Relaxed structures from a DFT study of the gas-phase reaction Mo((CH3)3CN)2(N(CH3)2)2 + SiH3OH → Mo((CH3)3CNH)((CH3)3CN)(N(CH3)2)2(OSiH3); second reactant: a molecular model of a lone silanol, in its smallest model, surface modeled: silica

They can include metastable forms and fragments. Learned potentials proposed many of the starting structures.

A free molecule (12 C, 34 H, 1 Mo, 4 N, 1 O and 1 Si atoms, singlet), relaxed in ωB97X-D3(BJ):
53
pbc="F F F"
Mo -0.483 -0.457 -0.472
C 1.23 -2.216 3.132
H 1.855 -2.003 4.013
H 0.248 -2.57 3.487
H 1.705 -3.029 2.559
C 1.073 -0.962 2.259
C 0.382 0.141 3.074
H 0.997 0.452 3.935
H -0.588 -0.22 3.45
H 0.194 1.019 2.444
C 2.453 -0.512 1.776
H 2.36 0.33 1.083
H 3.088 -0.202 2.622
H 2.954 -1.334 1.241
N 0.234 -1.325 1.108
H -0.256 -2.192 1.276
C 2.456 2.078 -1.151
H 2.378 1.635 -2.152
H 3.063 1.408 -0.527
H 2.981 3.042 -1.237
C 1.065 2.301 -0.533
C 1.212 2.962 0.846
H 0.232 3.115 1.321
H 1.834 2.358 1.519
H 1.69 3.947 0.728
C 0.225 3.215 -1.444
H 0.738 4.181 -1.571
H -0.765 3.402 -1.008
H 0.082 2.769 -2.438
N 0.389 1.02 -0.42
C 0.61 -0.149 -3.29
H 0.466 0.901 -3.023
H 0.039 -0.335 -4.22
H 1.68 -0.317 -3.52
N 0.144 -1.027 -2.233
C 0.193 -2.416 -2.672
H 1.15 -2.602 -3.195
H 0.119 -3.106 -1.827
H -0.631 -2.646 -3.373
C -3.495 -0.212 -0.765
H -4.097 0.537 -1.313
H -4.094 -0.563 0.096
H -3.314 -1.064 -1.427
N -2.243 0.393 -0.334
C -2.496 1.677 0.293
H -3.215 1.562 1.127
H -2.935 2.401 -0.421
H -1.577 2.102 0.708
O -1.547 -2.203 -0.552
Si -2.267 -3.484 0.082
H -1.788 -3.74 1.483
H -3.751 -3.337 0.154
H -1.979 -4.726 -0.699

The reactants' complex (12 C, 34 H, 1 Mo, 4 N, 1 O and 1 Si atoms, singlet), relaxed in ωB97X-D3(BJ):
53
pbc="F F F"
Mo -0.504 -0.713 0.41
C -3.061 1.408 -1.979
H -3.406 2.334 -2.468
H -3.85 1.06 -1.294
H -2.912 0.64 -2.754
C -1.754 1.653 -1.211
C -0.648 2.11 -2.172
H 0.297 2.254 -1.629
H -0.484 1.352 -2.953
H -0.922 3.059 -2.661
C -1.977 2.692 -0.103
H -1.048 2.851 0.464
H -2.297 3.656 -0.532
H -2.752 2.344 0.596
N -1.355 0.404 -0.6
C 1.442 1.393 3.134
H 0.504 1.964 3.046
H 1.28 0.571 3.848
H 2.221 2.059 3.538
C 1.86 0.842 1.764
C 2.059 1.982 0.758
H 2.876 2.645 1.084
H 2.311 1.57 -0.23
H 1.141 2.58 0.669
C 3.148 0.012 1.879
H 3.422 -0.394 0.894
H 3.979 0.635 2.247
H 3.003 -0.825 2.58
N 0.814 -0.043 1.299
C -0.381 -2.522 -2.004
H -0.933 -1.692 -2.466
H 0.34 -2.916 -2.745
H -1.099 -3.333 -1.775
N 0.318 -2.055 -0.814
C 1.157 -3.089 -0.218
H 0.559 -3.945 0.151
H 1.883 -3.474 -0.957
H 1.724 -2.673 0.628
C -3.179 -1.612 1.391
H -3.394 -1.331 0.352
H -3.537 -2.647 1.55
H -3.762 -0.948 2.059
N -1.755 -1.511 1.665
C -1.426 -1.862 3.037
H -0.347 -1.758 3.211
H -1.715 -2.907 3.255
H -1.961 -1.209 3.754
O 2.503 -0.6 -1.778
H 1.675 -1.016 -1.434
Si 2.482 0.087 -3.263
H 2.485 1.574 -3.176
H 3.699 -0.327 -4.012
H 1.277 -0.328 -4.038
